First-principles data

## ErFe4B (space group P6/mmm, no. 191)
r²SCAN results
bulk modulus K: 157 GPa

## Pr2SbO5F (space group P21/c, no. 14)
r²SCAN results
Pr 5d orbital occupancy per atom: 1.1
centroid of the occupied Pr 5d PDOS (E_VBM = 0): -2.58 eV
Sb 5s orbital occupancy per atom: 0.7
centroid of the occupied Sb 5s PDOS (E_VBM = 0): -7.36 eV
Sb 5p orbital occupancy per atom: 1.1
centroid of the occupied Sb 5p PDOS (E_VBM = 0): -4.11 eV

## CrCo2Zn (space group P4/mmm, no. 123)
r²SCAN results
V/N: 12 A^3/atom

## Na3VOS3 (space group Pnma, no. 62)
r²SCAN results
energy spacing of the two uppermost valence bands: 0.00 eV

## Ta2CTe2 (space group R-3m, no. 166)
r2SCAN+rVV10 results
modulus of elasticity in shear: 30.1 GPa
Young's modulus: 77.3 GPa
ν: 0.28
volumetric mass density: 10.4 g/cc
hydrostatic bulk modulus: 46.5 GPa
universal anisotropy index A^U: 15

## MgZrRuPt (space group F-43m, no. 216)
r²SCAN results
V/N: 16 A^3/atom

## Ca2Pd6ZnB (space group R-3m, no. 166)
r²SCAN results
imaginary dielectric function ε_2 (interband only) at 0.5 eV: 34
imaginary dielectric function ε_2 (interband only) at 0.75 eV: 16
imaginary dielectric function ε_2 (interband only) at 1 eV: 20
imaginary dielectric function ε_2 (interband only) at 1.25 eV: 22
imaginary dielectric function ε_2 (interband only) at 1.5 eV: 24
imaginary dielectric function ε_2 (interband only) at 2 eV: 26

## Tl2CrCl5 (space group P4/mmm, no. 123)
HSE results
largest unsigned sphere-projected magnetic moment among chromium sites: 2.74 μ_B

## ZrO(SO4) (space group C2/c, no. 15)
r²SCAN results
effective mass of holes in the [10−1] direction: 1.9 m_e
hole eff. mass (b direction): 34 m_e

## BaMgAgSn2 (space group I-4m2)
r²SCAN results
Sn 5p orbital occupancy per atom: 3.7
DOS-weighted average of E − E_F over occupied Sn 5p states: -2.12 eV

## Zr3Fe8Si (space group R3m, no. 160)
r²SCAN results
d_NN(Fe–Fe): 2.44 Å
closest Fe–Si contact distance: 2.79 Å
closest Zr–Fe contact distance: 2.81 Å

## HfAuZn (space group P63/mmc, no. 194)
r²SCAN results
ω_p: 4.83 eV
RMS Fermi velocity: 6.27 ×10⁵ m/s
interconnect figure of merit ρλ: 13.9 ×10⁻¹⁶ Ω m²
ω_p,min: 4.00 eV
max. plasma freq.: 6.16 eV
ρ × λ (best axis): 9.39 ×10⁻¹⁶ Ω m²

## TaNb2Sn (space group P42/mmc)
r²SCAN results
modulus of elasticity in shear: 48.3 GPa
Young's modulus: 133 GPa
ν: 0.38
volumetric mass density: 10.8 g/cc
hydrostatic bulk modulus: 178 GPa
universal anisotropy index A^U: 1.5

## BaSc2F8 (space group C2)
HSE results
calculated smallest direct gap: 8.89 eV
calculated E_g^SOC: 8.87 eV

## Cs2KFe(CN)6 (space group P21/c, no. 14)
r²SCAN results
stiffness coefficient c46: -0.8 GPa

## RbMgScTe3 (space group P21/m, no. 11)
r2SCAN+rVV10 results
stiffness coefficient c44: 16.7 GPa
stiffness coefficient c55: 13.5 GPa
stiffness coefficient c66: 19.8 GPa
stiffness coefficient c15: -0.3 GPa
stiffness coefficient c25: 1.5 GPa
stiffness coefficient c35: 7.3 GPa